When ZrCuIn [F-43m] is calculated with SCAN, the formation energy is -0.44 eV/atom.
When Nb2Ta4Mo3 [P-3m1] (on the lattice of Nb2W4Mo3) is calculated with r2SCAN, the mean distance to the closest neighbouring atom is 2.723 angstrom and the mean bond length between the Ta site and its 8 nearest neighbours is 2.770 angstrom.
When Ga2Al4N3As3 [P3m1] is calculated with PET-MAD-S 1.6 (machine-learned potential), the volume per atom is 16.1 A^3/atom.
When L12 FePd3 [Pm-3m] (at 5 GPa) is calculated with MS-PBEl, the volume per atom is 13.9 A^3/atom.
We ran PET-OMat-S (machine-learned potential) on AgAs3 [R-3m] and found that its formation energy is 0.20 eV/atom.
When CoPd3Si8 [Pm-3m] is calculated with PBEsol, the formation energy is -0.37 eV/atom.
When SiF4 [I-43m] (at 8 GPa) is calculated with DD-r2SCANH, the calculated energy band gap is 15.03 eV.
When Al2BP2As [I-4m2] is calculated with PBEsol, the speed of sound (shear waves, polycrystal) is 4.144 km s⁻¹ and the Debye temperature from elastic constants is 524.0 K.
When AlB2-type TaB2 [P6/mmm] is calculated with WC, the density of states within about 0.4 eV of the Fermi energy is 0.332 states/eV per atom.
When ordered Sn0.25Si0.75O2 [Immm] is calculated with PBEsol (remark: without LO-TO splitting), the maximum zone-center phonon frequency (no LO-TO splitting) is 911 cm-1.
When Ba2La2O2SeS2 [C2/m] is calculated with r2SCAN, the static dielectric constant ε0 is 15.6.
When Ba2Ni2In [R-3m] (at 4 GPa) is calculated with MGGAC, the density of states within about 0.2 eV of the Fermi energy is 1.048 states/eV per atom.